First-principles data

Neutral Va(Co) (15-fold site) in Co5Si3 (P63/mcm, no. 193) (32 atoms/cell) was studied in r²SCAN, where its electronic DOS in a window of about ±0.4 eV centered on the Fermi energy equals 0.526 states/eV per atom, its spin polarization near the Fermi level equals -41.64 %, its total magnetic moment per cell equals 17.05 μB and its max. atomic spin moment ms equals 1.440 μB.
Within GGA-PBEsol, YGa4 (Imma, no. 74) (remark: doubtful) is found to have an electronic DOS in a window of about ±0.2 eV centered on the Fermi energy of 0.304 states/eV per atom.
Within GGA-PBEsol, a (111)-oriented surface of Y3Al (Pm-3m, no. 221) (8.2 Å slab) is found to have an electronic DOS in a window of about ±0.2 eV centered on the Fermi energy of 1.389 states/eV per atom.
Within HSE, a (101)-oriented surface of Ta4NiP (P4/mcc, no. 124) (3.8 Å slab) is found to have a WF of 4.02 eV.
Pt substituting for Ir (6-fold site) in Ir3Ni5Si8 (Cm) (1 in 6) was studied in r²SCAN, where its unit-cell parameter a equals 11.64 Å, its b lattice parameter equals 6.793 Å, its cell parameter along the c axis equals 5.236 Å, its mean distance between the dopant and its 6 nearest neighbours equals 2.456 Å and its lattice volume change on a per-atom basis equals 0.418 %.
Se substituting for S (2-fold site) in CuPS3 (P42/mnm) (1 in 24) was studied in PET-MAD-S 1.6 (machine-learned potential), where its substitutional energy equals 0.27 eV.
WRh (P4/mmm) was studied in DFT-LDA, where its electronic DOS in a window of about ±0.2 eV centered on the Fermi energy equals 0.505 states/eV per atom and its average Fermi velocity equals 7.143 10⁵ m/s.
ordered Sr3Al0.5Ga1.5As4 (P1, no. 1) was studied in r²SCAN, where its average electron effective mass equals 0.36 m_e.
Neutral Ti(Zr) in ordered Zr0.5Ti1.5N (Amm2, no. 38) (24 atoms/cell) was studied in AM05, where its electronic DOS in a window of about ±0.4 eV centered on the Fermi energy equals 0.553 states/eV per atom.
A (010)-oriented surface of LuSeO3F (P21/m, no. 11) (13.8 Å slab) was studied in HISS, where its computed energy gap equals 6.11 eV.
Rb2I2Cl11F (P1, no. 1) (middle one of the dopant pairs) was studied in PBE0 (remark: doubtful: it includes the strain energy of another functional's geometry), where its pair interaction energy (negative = attractive) equals -0.032 eV.
Cr(Pt) in Sr3CuPtO6 (C2/c, no. 15) (site fraction 1/4) was studied in HSE12 (remark: not the ground state), where its computed gap between the highest occupied and lowest unoccupied levels equals 2.918 eV, its total magnetic moment per cell equals 6 μB and its max. atomic spin moment ms equals 1.786 μB.
YTaAl (P4/nmm, no. 129) was studied in OFR2, where its computed energy gap equals 0.00 eV.
Within r²SCAN, Sc4Ag2ZnGa (R-3m) is found to have an electronic DOS in a window of about ±0.2 eV centered on the Fermi energy of 0.685 states/eV per atom.
A (110)-oriented surface of WSnS3Se (Imm2, no. 44) (5.1 Å slab) was studied in mBEEF, where its computed energy gap equals 0.00 eV.
A (110)-oriented surface of Nb2WCrC2 (P4mm, no. 99) (4.4 Å slab) was studied in r²SCAN, where its WF equals 4.25 eV.
Within r²SCAN, neutral Va(Zn) (site 1 of 3) in ZrRh3Zn2 (P-3m1, no. 164) (36 atoms/cell) is found to have an average displacement of first-nearest-neighbor atoms away from the defect site of -0.004 Å and a displacement d_max of the most displaced host atom of 0.025 Å.
Within HSE03, a (100)-oriented surface of Cs2MgI4 (I4/mmm, no. 139) (11.6 Å slab) is found to have a computed direct band gap of 3.645 eV.
A neutral Y interstitial in YIrBi (P31m) (27-atom cell) was studied in GGA-PBEsol, where its electronic DOS in a window of about ±0.4 eV centered on the Fermi energy equals 0.449 states/eV per atom.
Within r²SCAN, a two-dimensional structure of plumboselite (Pb3SeO5) (2 ML) is found to have an electron affinity (EA) of 2.26 eV.
BaAuO2 (C2/m, no. 12) was studied in r²SCAN, where its unit-cell parameter a equals 7.335 Å, its b lattice parameter equals 10.18 Å, its cell parameter along the c axis equals 3.868 Å, its theoretical density equals 8.424 g/cm3, its average distance from each atom to its closest neighbor equals 2.193 Å and its lattice angle β of the conventional cell equals 90.20 deg.
A (110)-oriented surface of ordered InSe0.5S0.5 (Pmn21, no. 31) (3.8 Å slab) was studied in PBEsol+D3(BJ) (remark: doubtful: it includes the strain energy of another functional's geometry), where its surface energy per unit area equals 0.48 J m⁻².
Neutral Va(Ni) (site 1 of 4) in MoNi9Ga2 (P4/mmm, no. 123) (48 atoms/cell) was studied in r²SCAN, where its electronic DOS in a window of about ±0.4 eV centered on the Fermi energy equals 0.703 states/eV per atom.
Cu(Zn) (site 2 of 3) in Ba2Zn4AlSn3 (C222, no. 21) (site fraction 1/12) was studied in SevenNet-0 (machine-learned potential), where its substitutional energy equals 0.17 eV.